{"compound": "SrB₄O₇", "space_group": "Pnma, #62", "method": "G0W0 from r²SCAN", "offset of the lowest direct bandgap above the fundamental bandgap in one-shot GW before excitonic corrections [eV]": 0.22}
{"compound": "SrHgSb₂O₇", "space_group": "P4₁22, #91", "method": "G0W0 from r²SCAN", "offset of the lowest direct bandgap above the fundamental bandgap in one-shot GW before excitonic corrections [eV]": 0.36}
{"compound": "Li2BeO2", "space_group": "Ibam", "method": "G0W0 from r²SCAN", "offset of the lowest direct bandgap above the fundamental bandgap in one-shot GW before excitonic corrections [eV]": 0.00}
{"compound": "MgB₄O₇", "space_group": "Cmcm, #63", "method": "G0W0 from r²SCAN", "offset of the lowest direct bandgap above the fundamental bandgap in one-shot GW before excitonic corrections [eV]": 0.13}
{"compound": "H₂Si₂O₃", "space_group": "P321, #150", "method": "G0W0 from r²SCAN", "offset of the lowest direct bandgap above the fundamental bandgap in one-shot GW before excitonic corrections [eV]": 0.34}
{"compound": "CaNbO₂N", "space_group": "Pmc2₁, #26", "method": "G0W0 from r²SCAN", "offset of the lowest direct bandgap above the fundamental bandgap in one-shot GW before excitonic corrections [eV]": 0.00}